First-principles data

1. Al6Ga3ZrHf2 in Fmmm, external pressure of 2 GPa: DFT (r2SCAN) (remark: without LO-TO splitting) highest-frequency Γ mode without LO–TO splitting 351 cm⁻¹
2. Cs2AuAs in Cmcm, +0.75% biaxial strain in the (001) plane: DFT (PBEsol) (remark: without LO-TO splitting) highest-frequency Γ mode without LO–TO splitting 205 cm⁻¹
3. NbGaO4 in F-43m: optB88-vdW (remark: without LO-TO splitting) highest-frequency Γ mode without LO–TO splitting 994 cm⁻¹
4. InZr2N in R3m: PET-OMAD-S (machine-learned potential) (remark: without LO-TO splitting) highest-frequency Γ mode without LO–TO splitting 512 cm⁻¹
5. Ba2ScSbO6 in Fm-3m: DFT (PBEsol) (remark: without LO-TO splitting) highest-frequency Γ mode without LO–TO splitting 740 cm⁻¹
6. Al3V2 in C2/m, uniaxial [001] strain of +2%: PET-OMAD-S (machine-learned potential) (remark: without LO-TO splitting) highest-frequency Γ mode without LO–TO splitting 354 cm⁻¹
7. Al3InSb3As in R3m: PET-OMat-S (machine-learned potential) (remark: without LO-TO splitting) highest-frequency Γ mode without LO–TO splitting 340 cm⁻¹
8. BeCu2SnTe4 in I-42m: PET-OMAD-S (machine-learned potential) (remark: without LO-TO splitting) highest-frequency Γ mode without LO–TO splitting 471 cm⁻¹
9. CrBaF6 in R-3m, biaxial ε∥ = +0.5%, (0001) plane: MACE-MPA-0 (machine-learned potential) (remark: without LO-TO splitting) highest-frequency Γ mode without LO–TO splitting 545 cm⁻¹
10. LiHS in Ama2: DFT (r2SCAN) (remark: without LO-TO splitting) highest-frequency Γ mode without LO–TO splitting 2659 cm⁻¹
11. AlIr2Mn in Fm-3m, same cell size and shape as MnCo2Al: vdW-DF2 (remark: without LO-TO splitting) highest-frequency Γ mode without LO–TO splitting 397 cm⁻¹
12. Pb4HgS5 in R-3m: MACE-MPA-0 (machine-learned potential) (remark: without LO-TO splitting) highest-frequency Γ mode without LO–TO splitting 254 cm⁻¹